ClF₃ on clean β-Si₃N₄(0001), coverage 0.67 per nm², reacted: split into Cl (on N) and 3 × F (on Si), 3 Cl-F bonds opened; RPBE-D3//r2SCAN+rVV10 (remark: not checked against measurements; the surface is metastable, as it has a lower form); reactive adsorption energy from the gas (negative if exothermic): -11.45 eV
NF₃ adsorbed on a bare GaAs(110) slab, coverage 0.74 per nm², reacted: split into NF (on As and Ga) and 2 × F (on Ga), 2 F-N bonds opened; rev-vdW-DF2//r2SCAN+rVV10 (remark: the same calculation in r2SCAN+rVV10 missed its lab check; other products may be lower); reactive adsorption energy from the gas (negative if exothermic): -3.81 eV
trimethylindium (TMI) on pristine GaSb(110), coverage 0.63 per nm², reacted: split into InC2H6 (on Sb) and CH3 (on Ga), 1 In-C bond opened; RPBE-D3//r2SCAN+rVV10 (remark: the same calculation in r2SCAN+rVV10 missed its lab check); reactive adsorption energy from the gas (negative if exothermic): -1.37 eV
Zr(NMe2)4 adsorbed on hydroxylated monoclinic HfO2(001), with 7.6 bridging OH per nm², coverage 0.95 per nm², reacted: ZrC8H26N4 (with H2 from the surface, on O); RPBE-D3//r2SCAN+rVV10 (remark: not checked against measurements; other products may be lower); reactive adsorption energy from the gas (negative if exothermic): -2.80 eV
ZnEt2 adsorbed on bare Ru(10-10), coverage 1.09 per nm², reacted: split into ZnC2H5 (on Ru) and C2H5 (on Ru), 1 Zn-C bond opened; rev-vdW-DF2 (remark: the same calculation in r2SCAN+rVV10 missed its lab check; other products may be lower); reactive adsorption energy from the gas (negative if exothermic): -3.07 eV
atomic N adsorbed on bare IrO2(110), coverage 0.83 per nm², reacted: NO (with O from the surface, on Ir); RPBE (remark: the same calculation in r2SCAN+rVV10 missed its lab check; the thin slab distorts; other products may be lower); reactive adsorption energy from the gas (negative if exothermic): -4.52 eV
H₂ on unpassivated, bare Ni(111), coverage 1.20 per nm², reacted: split into 2 × H (on Ni), 1 H-H bond opened; r2SCAN+rVV10 (remark: this method missed its lab check; other products may be lower); reactive adsorption energy from the gas (negative if exothermic): -1.12 eV
CF2 adsorbed on GaN(10-10), with one NH2 on each top Ga and one H on each top N, coverage 1.01 per nm², reacted: CH2NF2 (with NH2 from the surface, on Ga); HSE06-D3//r2SCAN+rVV10 (remark: not checked against measurements; other products may be lower); reactive adsorption energy from the gas (negative if exothermic): -2.27 eV
ClF₃/hydroxylated β-Ga₂O₃(010) with terminal and bridging OH coverages of 5.8 and 5.8 nm⁻² respectively, coverage 0.73 per nm², reacted: split into F2Cl (on O) and F (on Ga), 1 Cl-F bond opened; HSE06-D3//r2SCAN+rVV10 (remark: not checked against measurements; other products may be lower); reactive adsorption energy from the gas (negative if exothermic): -2.35 eV
F₂ on W(110) precovered with 0.5 ML O in threefold hollow sites, (2×1) cell, coverage 0.88 per nm², reacted: split into 2 × F (on W), 1 F-F bond opened; RPBE (remark: not checked against measurements); reactive adsorption energy from the gas (negative if exothermic): -6.84 eV
Sn(NMe2)4 adsorbed on fluorinated anatase TiO2(101), with 5.2 terminal F and 5.2 bridging F per nm², coverage 0.86 per nm², reacted: its Sn on 2 F, rearranged, and in the adsorbate 1 Sn-N bond opened and 1 N-N bond formed; rev-vdW-DF2//r2SCAN+rVV10 (remark: not checked against measurements; electrons probably enter the slab's conduction band, so it's sensitive to the cell and method; other products may be lower); reactive adsorption energy from the gas (negative if exothermic): -1.26 eV
AsH₃ on bare TiN(111) (Ti termination), coverage 1.08 per nm², reacted: split into As (on Ti) and 3 × H (on Ti), 3 As-H bonds opened; vdW-DF2 (remark: the same calculation in r2SCAN+rVV10 missed its lab check; other products may be lower); reactive adsorption energy from the gas (negative if exothermic): -6.71 eV
RuO₄/Si(111):Cl, with each top-layer Si bonded to a single Cl, coverage 0.87 per nm², reacted: split into RuO2Cl (with Cl from the surface, on Si) and 2 × O (on Si), 2 Ru-O bonds opened; r2SCAN+rVV10 (remark: not checked against measurements; other products may be lower); reactive adsorption energy from the gas (negative if exothermic): -5.14 eV
bare m-ZrO₂(1̄11) with adsorbed SiBr₄, coverage 0.75 per nm², reacted: split into SiBr3 (on O and Zr) and Br (on Zr), 1 Br-Si bond opened; rev-vdW-DF2//r2SCAN+rVV10 (remark: not checked against measurements; other products may be lower); reactive adsorption energy from the gas (negative if exothermic): -2.68 eV
W(NtBu)2(NMe2)2 adsorbed on bare AlN(10-10), coverage 0.59 per nm², reacted: split into WC10H24N3 (on Al and N) and C2H6N (on Al), 1 W-N bond opened; ωB97M-V//r2SCAN+rVV10 (remark: not checked against measurements; other products may be lower); reactive adsorption energy from the gas (negative if exothermic): -5.50 eV
Hf(NMe2)4 adsorbed on bare diamond(100), with symmetric dimers (2×1), coverage 0.99 per nm², reacted: split into HfC8H23N4 (on C) and H (on C), 1 C-H bond opened; ωB97M-V//r2SCAN+rVV10 (remark: the same calculation in r2SCAN+rVV10 missed its lab check; other products may be lower); reactive adsorption energy from the gas (negative if exothermic): -6.99 eV
bare Re(0001) surface with adsorbed ethanethiol, coverage 0.95 per nm², reacted: split into C2H5S (on Re) and H (on Re), 1 S-H bond opened; r2SCAN+rVV10 (remark: this method missed its lab check; other products may be lower); reactive adsorption energy from the gas (negative if exothermic): -3.24 eV